First-principles data

| Compound | Symmetry | Functional | Bulk modulus K [GPa] | measured |
|---|---|---|---|---|
| Hf3N4 | P2/c | r²SCAN | 192 | Hf3N4 (cubic (c-Hf3N4), I-43d): bulk modulus = 227 GPa |
| Cu3Al10Se17 | C2 | r²SCAN | 45 | - |